First-principles data

We ran r2SCAN meta-GGA on Ag1 O4 V1 Zn1 (space group I-4) and found that its calculated Eg is 2.44 eV.